{"formula": "Bi10Se3", "sg": "No. 166", "xc": "r²SCAN+D4", "remark": "without scattering by electrons; metallic, and in good metals electrons carry most of the heat; the lattice part leaves out scattering by electrons, so may be too high", "mean lattice thermal conductivity with one isotope of each element at 300 K by the Boltzmann equation in r2SCAN [W/(m K)]": 1.24}